{"compound": "a free-standing (101) film of 8 cation layers cut from polar orthorhombic (Pca21) Hf0.5Zr0.5O2", "system": "polar axis c, Hf and Zr in alternate planes, with 3 H2O taken up on each face per 37 Å² cell", "method": "one-shot HSE06 on r²SCAN+rVV10 orbitals and geometries", "remark": "not checked against measurements; it may have no barrier to the lower form; sensitive to the arrangement of H; only metastable; the k-mesh can miss a band edge", "ionization energy (IE) of the surface toward which the polarization points [eV]": 5.10, "EA (positive polar face) [eV]": 0.65, "E_vac − E_CBM at the negative polar face [eV]": 3.20, "computed band gap (counting any surface states) [eV]": 4.5}